Computed values

formula & case & functional & remark & result \\
\hline
hydroxylated (001) surface of anatase TiO$_{2}$ with 4.7 terminal OH groups per nm² & surface Ti atom (bonded to 5 O, and to O of the adsorbate; 1.5 Å below the adsorbate-free surface's top heavy atom) beside the adsorbed product of the step O-Ti(OMe)3* + H2O → O-Ti(OH)(OMe)2* + MeOH (earlier: Ti(OMe)4 monomer binds at O-H and loses OMe as MeOH), at a coverage of 0.78/nm² & HSE06 ΔSCF on r2SCAN+rVV10 geometries & its lab check passed, but had no case like this; the real surface's full reconstruction is left out; its calibration, in a metal, may not carry over; the product may have lower forms; less sure for a transition metal in a compound & Ti 2p3/2 core ionization energy (relative to the vacuum level of the surface with no adsorbate, calibrated using one experimental peak) 463.76 eV \\
reaction Pt(CH3)3(Cp)* → Pt(CH3)3* + (Cp)* on Si-terminated PtSi(011) (axes b < a < c) precovered with 15.8 Si per nm² & in-plane cell area 1.58 nm² & RPBE//rev-vdW-DF2 & the search may have missed a lower arrangement of the layer; DFT didn't follow the whole path & transition-state energy referenced to the vapour-phase reactant 1.15 eV \\